## polar orthorhombic (Pca21) ZrO2 with Gd on 12.5% of the cation sites and compensating vacancies on 3.12% of the O sites, (111) film at 0% biaxial strain, one quasi-random Zr28Gd4O62 cell
PBEsol results
remark: not checked against measurements; a more distorted form of the stress-free polar phase is lower
average clamped static dielectric constant: 27.9
out-of-plane static dielectric constant at fixed strain: 26.4
average high-frequency dielectric constant ε∞: 5.31
ε11^S (static, a = long axis): 22.1
strain-clamped static dielectric constant εbb: 28.2
static dielectric constant parallel to the polarization axis c at constant strain: 33.4